{"compound": "Sn4RhCoCa2", "space_group": "Amm2, orthorhombic", "system": "119Sn Mössbauer parameters", "method": "r²SCAN", "average isomer shift relative to CaSnO3 or SnO2 [mm/s]": 1.87}
{"compound": "CsC3ON3", "space_group": "P2_1/c, monoclinic", "method": "r²SCAN", "44 component of the elastic stiffness tensor in Voigt notation [GPa]": 5.4, "55 component of the elastic stiffness tensor in Voigt notation [GPa]": 11.3, "66 component of the elastic stiffness tensor in Voigt notation [GPa]": 3.4, "15 component of the elastic stiffness tensor in Voigt notation [GPa]": -3.2, "25 component of the elastic stiffness tensor in Voigt notation [GPa]": 0.6, "35 component of the elastic stiffness tensor in Voigt notation [GPa]": -1.3}
{"compound": "La2Pd4Au2Ge", "space_group": "I4/mmm", "method": "r²SCAN", "interband ε2 at 3 eV": 10, "interband ε2 at 5 eV": 5.8}
{"compound": "PuCoSrO6", "space_group": "P-31c, trigonal", "method": "r2SCAN+U", "total magnetic moment per atom [μB/atom]": 0.11}
{"compound": "PdFeNb2", "space_group": "P4/mmm, tetragonal", "method": "r²SCAN", "volume-normalised absorption cross-section of a small spherical particle in water over 400–700 nm [μm²/μm³]": 12, "volume-normalised absorption cross-section of a small spherical particle in water over 700–1350 nm [μm²/μm³]": 3.5}
{"compound": "LaBa", "space_group": "P4/nmm, tetragonal", "method": "r²SCAN", "unscreened Drude plasma frequency ħω_p [eV]": 2.67, "smallest eigenvalue of the unscreened plasma frequency tensor [eV]": 2.13, "lowest-energy plasmon [eV]": 7.89, "plasmonic figure of merit −ε′/ε″ at 633 nm": 0.50, "solar absorptance at zero transmittance [%]": 39, "visible transmittance T_vis at a film thickness of 10 nm [%]": 34}
{"compound": "Mo4PuNa4O16", "space_group": "I4_1/a, tetragonal", "method": "HSE", "calculated minimum direct band gap [eV]": 3.46}
{"compound": "W2CrCsO8", "space_group": "P-3m1, trigonal", "method": "r2SCAN+U", "unsigned on-site spin magnetic moment (Cr, w/ SOC) [Bohr magnetons]": 2.38}